Calculated properties

TS for inward diffusion of P at Si-terminated NbSi₂(101̄2), 1.0 P atoms/nm², between its most stable site on the surface and that up to 2.15 Å deep
functional: rev-vdW-DF2
remark: the saddle leads to a state with a displaced host atom
height of P above the clean surface's top atoms: -1.41 Å
distance from P to the nearest Si: 2.26 Å
distance from P to the nearest Nb: 2.32 Å
Bader charge of P: -1.24 e